Computed values

## substitutional N at the O site in amorphous InGaZnO4 quenched at 270 K/ps, O site with Ga–O = 1.88 Å, In–O = 2.08, 2.36 Å and Zn–O = 2.28 Å before defect formation
HISS results
remark: a learned potential made the glass; not checked against measurements, and a related check on crystals missed; a single hole may be bound too weakly; one site in one model
(0/−) CTL below the CBM: 1.43 eV
(0/−) CTL above the VBM: 2.08 eV

## isolated system of one neutral hydrogen atom and one neutral titanium atom, lowest state found, referenced to the free atoms
scalar-relativistic r2SCAN results
remark: not checked against measurements
E_int at R = 0.05 Å: 4496.1 eV
E_int at R = 0.07 Å: 2868.5 eV
E_int at R = 0.1 Å: 1711.4 eV
E_int at R = 0.125 Å: 1213.0 eV
E_int at R = 0.15 Å: 906.3 eV
E_int at R = 0.2 Å: 560.6 eV